formula	case	functional	remark	result
oxygen vacancy with added NH near the interface of monoclinic HfO2(001) on amorphous SiO2	0.2 Å from interface 1, on the monoclinic HfO2 side	DFT-HSE06	one site in one model; not checked against measurements	binding energy (positive if bound) relative to a free NH radical (charge +1 before and after) 4.73 eV; binding energy (positive if bound) relative to a free NH radical (charge 0 before and after) 6.63 eV; binding energy (positive if bound) relative to a free NH radical (Fermi level at the CBM of monoclinic HfO2) 6.16 eV
V_O+NH defect near the interface of a-HfO2 on single-layer WS2	1.1 angstroms inside the HfO2 (amorphous) from interface 1	HISS	one site in one model; the defect moves or rebonds away from this site; a lower structure may be missing; not checked against measurements	binding energy (positive if bound) relative to a free NH radical (Fermi level at mid-gap of monolayer WS2) 2.18 eV; binding energy (positive if bound) relative to a free NH radical (Fermi level at the CBM of monolayer WS2) 4.33 eV